{"compound": "amorphous SiO2 with 4.1 OH per nm²", "system": "tricarbonyl(trimethylenemethane)ruthenium adsorbed on a full inhibitor layer of methanesulfonic acid (bound by MeSO3H + OH* → CH3SO3* + H2O; 3.4 per nm²), 1.45 nm² cell", "method": "transition-state theory on HSE06-D3(BJ)//r2SCAN+rVV10", "remark": "not checked against measurements; one patch of a glass that a learned potential made; the slab has a lower form; with estimated vibrations", "Arrhenius activation energy of molecular desorption (250 °C) [eV]": 0.57, "log10 of the rate constant of molecular desorption in s⁻¹ (150 °C)": 10.7, "log10 of the rate constant of molecular desorption in s⁻¹ (250 °C)": 12.1, "log10 of the rate constant of molecular desorption in s⁻¹ (350 °C)": 12.9}